DFT results

| Compound | System | Method | Remark | Result |
|---|---|---|---|---|
| amorphous InGaZnO4 surface at a coverage of 6.9 OH per nm² | surface Ga atom (bonded to 4 O; 1.6 Å below the adsorbate-free surface's top heavy atom) beside the adsorbed product of the step O-ZnEt* + H2O → O-Zn(OH)* + C2H6 (earlier: ZnEt2 binds at O-H and loses Et as C2H6), coverage 0.86 × 10¹⁴ cm⁻² | r²SCAN ΔSCF on r²SCAN+rVV10 geometries | its lab check passed, but had no case like this; one small patch, and a learned potential made the glass; the surface is metastable, as it has a lower form; the product may have lower forms | core-level Ga 2p3/2 binding-energy shift (relative to the substrate's own line) 0.52 eV; initial-state part of the Ga 2p3/2 shift (relative to the substrate's own line) 0.25 eV; final-state (screening) part of the Ga 2p3/2 shift (relative to the substrate's own line) 0.27 eV |
| Sb substitutional at the W site of freestanding single-layer 2H-WS2 | - | r²SCAN+rVV10 | such values missed their lab check | transition level above valence band (+1/0) -0.02 eV; transition level below conduction band (+1/0) 1.99 eV; transition level relative to the vacuum level (+1/0) -5.97 eV; transition level above valence band (0/-1) 0.93 eV; transition level below conduction band (0/-1) 1.05 eV; transition level relative to the vacuum level (0/-1) -5.02 eV |
| Hf0.5Zr0.5O2 in the polar orthorhombic Pca2_1 structure with Al replacing 6.25% and Sc replacing 6.25% of the cations, charge-balanced by vacancies on 3.12% of the O sites | stress-free, Hf14Zr14Al2Sc2O62 SQS supercell, one configuration | GGA-PBEsol | not checked against measurements; a more distorted form of the stress-free polar phase is lower | lattice constant a 5.203 Å; lattice constant b 5.028 Å; lattice constant c 5.035 Å |
| Sc + Tl system (two neutral atoms in free space) | lowest state found, impact parameter b = 0, vs. Ecm | scalar-relativistic ωB97M-V | not checked against measurements; lacks spin-orbit coupling, which matters here | distance of closest approach (at 1 eV) 2.261 Å; distance of closest approach (at 3 eV) 2.068 Å; distance of closest approach (at 10 eV) 1.769 Å; distance of closest approach (at 30 eV) 1.471 Å; distance of closest approach (at 100 eV) 1.149 Å |
| gas-phase reaction Hf(CH3O)(MeCp)2(CH3) + Si(NH2)4 → Hf(NHSi(NH2)3)(CH3O)(MeCp)(CH3) + MeCpH | second reactant: a molecular model of an amino group; surface modeled: silicon nitride; MeCpH: 1-methylcyclopentadiene | transition-state theory with Eckart tunneling on ωB97M-V//ωB97X-D3(BJ) | not checked against measurements; another of the model's groups binds in the highest saddle, which may lie too low | log10 of the reaction probability per collision (100 °C, high-pressure limit) -19.1; log10 of the reaction probability per collision (200 °C, high-pressure limit) -16.7; log10 of the reaction probability per collision (300 °C, high-pressure limit) -15.1; log10 of the reaction probability per collision (400 °C, high-pressure limit) -13.9 |
| W(110) clean surface | reaction WF6 → WF5* + F* (dissociative adsorption), 1.13 nm² slab cell | r²SCAN+rVV10 | - | zero-point correction to the activation barrier (from the adsorbed state) -0.01 eV; zero-point correction to the transition-state energy (relative to the separated reactants) 0.01 eV; zero-point correction to the adsorption energy before reaction 0.01 eV; zero-point correction to the reaction energy (from the separated reactants to the product) -0.02 eV |
| amorphous HfO2 on amorphous In2O3 | O atom (bonded to 4 In at 2.19 to 2.26 Å; 5.6 Å into the amorphous In2O3 from the interface) in a stack | PBEsol ΔSCF on HSE06 geometries | atoms' shifts narrowly missed their lab check; one small model of the interface | core-level O 1s binding-energy shift (relative to the mean line inside the amorphous In2O3) -0.39 eV; initial-state part of the O 1s shift (relative to the mean line inside the amorphous In2O3) -0.31 eV; final-state (screening) part of the O 1s shift (relative to the mean line inside the amorphous In2O3) -0.08 eV |
| a-Al2O3 with a surface OH coverage of 7.2 per nm² | reaction OH* + benzotriazole → C6H4N3* + H2O, 10 Pa gas pressure, 1.11 nm² cell | transition-state theory on optB88-vdW//r²SCAN+rVV10 | r2SCAN+rVV10 missed its lab check on sticking probabilities; a higher saddle may lie on the way; includes a surface proton's move; one patch of a glass that a learned potential made; other bonds change too; the slab has a lower form | log10 of the net rate per site in s⁻¹, ignoring competing reactions (150 °C) 0.7; log10 of the net rate per site in s⁻¹, ignoring competing reactions (250 °C) 3.2; log10 of the net rate per site in s⁻¹, ignoring competing reactions (350 °C) 3.2; log10 of the net rate per site in s⁻¹, ignoring competing reactions (450 °C) 3.0 |
| gaseous SnF4(NH3) | name: amminetetrafluorotin | B2GP-PLYP-D3(BJ)//ωB97X-D3(BJ) | not checked against measurements | vertical ionization energy 13.37 eV; adiabatic ionization energy (the cation is in loosely held pieces) 10.66 eV; vertical electron affinity 0.50 eV; adiabatic electron affinity 1.45 eV; anion vertical detachment energy 2.99 eV |
| clean (110) surface of RuAl | surface Ru atom (bonded to 6 Al and 4 Ru, and to Si of the adsorbate; level with the adsorbate-free surface's top heavy atom) beside reacted SiF4 (split into F3Si (on Ru) and F (on Al and Ru)), coverage 1.00 × 10¹⁴ cm⁻² | RPBE ΔSCF on r²SCAN+rVV10 geometries | its lab check passed, but had no case like this; its calibration, in a metal, may not carry over; other products may be lower | core-level Ru 3d5/2 binding energy (from the Fermi level, calibrated to one measured line) 278.92 eV |
| sinoite (disilicon dinitride oxide) | Ni_Si center, ground-state configuration in each charge state | HSE06 hybrid DFT | the supercell may bias an open shell's anisotropy; not checked against measurements | slope of the formation energy with tensile biaxial strain in the (001) plane (charge -2, Fermi level at the valence band top) -229 meV/%; slope of the formation energy with tensile strain under uniaxial stress along [100] (charge -2, Fermi level at the valence band top) -131 meV/% |
| a shorted capacitor of polar (Pca21) HfO2 (001) between N-ended VN(111) electrodes | 8 cation planes thick, rock-salt VN strained to fit the film, abrupt single-domain model, polarization counted from cubic fluorite | HSE06 band edges on the r²SCAN+rVV10 line-up | this method missed its lab check; an electrode reconstructed | electron barrier (interface that the polarization points away from) 2.96 eV; electron barrier (interface that the polarization points toward) 4.53 eV; hole barrier (interface that the polarization points away from) 3.28 eV; hole barrier (interface that the polarization points toward) 1.71 eV |